Simulation summary

compound  symmetry  case  theory  remark  result
Mg₆Ba₂Ge₃  P31m  Ga_Ge defect, 1/9 substitution  r²SCAN+SOC  -  average DOS within approximately ±0.4 eV of the Fermi level 0.363 states/eV per atom
Cu₂HfSi₂  I4/mmm  -  r2SCAN meta-GGA  -  theoretical bandgap energy 0.00 eV
BiInMg₁₄  P-6m2  -  SCAN+rVV10  -  average DOS within approximately ±0.4 eV of the Fermi level 0.402 states/eV per atom
AlGa₃PN₂As  Pm  -  r²SCAN0  doubtful: it includes the strain energy of another functional's geometry  enthalpy of mixing ΔH_mix from the Pm end members Ga₃AlP₃As and Ga₃AlN₃As 23.75 meV/atom
Zn₃Fe₂V  P4/mmm  -  r2SCAN meta-GGA  -  theoretical bandgap energy 0.00 eV
ordered CdS₀.₇₅Se₀.₂₅  R3m  Hg_Cd defect (site 1 of 8), 1/24 substitution  DFT-LDA  doubtful: it includes the strain energy of another functional's geometry  substitutional energy 0.80 eV
MnLi₂F₅  C2/c  neutral V_F defect (next to 3 Li and 1 Mn), 32-atom supercell  r²SCAN+rVV10  -  net spin magnetisation per cell 1 Bohr magnetons; largest atomic spin magnetic moment 4.207 Bohr magnetons
Pt₂TaSe₃Te₃  Cm  -  MACE-MPA-0 (machine-learned potential)  -  lowest optical-branch frequency at the BZ center (negative for an imaginary mode) 46.27 cm-1
NiVBaP₂  I-4m2  (100)-oriented surface, 5.8 Å slab  HSE06 hybrid DFT  doubtful: it includes the strain energy of another functional's geometry  specific surface energy 1.30 J m-2
ordered Hf₀.₇₅Zr₀.₂₅O₂  I-42m  neutral V_O defect (next to 1 Hf and 1 Zr), 24-atom supercell  r2SCAN meta-GGA  doubtful: the result may have an error that comes from the set-up or the analysis  average outward displacement of the defect's nearest neighbors -0.070 angstrom
Cu₂ZrCa  P4/mmm  neutral Cu_Zr defect, 32-atom supercell, referenced to the pure elements  DFT-LDA  doubtful: it includes the strain energy of another functional's geometry  formation energy 1.32 eV
NiRuMo₂  I4/mmm  (100)-oriented surface, 7.6 Å slab  r2SCAN meta-GGA  -  specific surface energy 3.04 J m-2
RbKAgP  P21/m  neutral Rb-on-Ag antisite, 32-atom cell, from the pure elements  MACE-MPA-0+D3(BJ) (machine-learned potential)  -  formation energy 1.67 eV
In₃Au₈  C2/m  -  r²SCAN-L  -  average DOS within approximately ±0.4 eV of the Fermi level 0.274 states/eV per atom
TiWSi₂  Pmn2₁  (100)-oriented surface, 6.0 Å slab  r2SCAN meta-GGA  -  theoretical bandgap energy 0.00 eV
Ni₉W₄  R-3m  (10-11)-oriented surface, 7.9 Å slab  MEAM (force field)  -  specific surface energy 2.16 J m-2